Task: estimate the DFT (PBE) result for a 2D form of ordered PbSe₀.₅S₀.₅.
Answer: electron effective mass m* 0.15 mₑ

Q: What does DFT (PBEsol) give for a neutral Zr vacancy in C15 ZrMo2 [Fd-3m] (24-atom cell, Mo-rich)?
A: The formation enthalpy is 5.29 eV.

Q: What does DFT (PBEsol) give for a substitutional C impurity at the N site (CN) (site 4 of 8) in GeN₄Si₂ [Pm, monoclinic] (dopant: C, 12.5%)?
A: The cell spin magnetic moment is 1 Bohr magnetons and the highest spin moment of any atom is 0.368 Bohr magnetons.

Task: estimate the optB88-vdW result for a substitutional Pb impurity at the Ti site (PbTi) in ordered Hf₀.₅Ti₀.₅N [P4/mmm, tetragonal] (1/8 substitution) (remark: doubtful: it includes the strain energy of another functional's geometry).
Answer: ΔE_sub 7.84 eV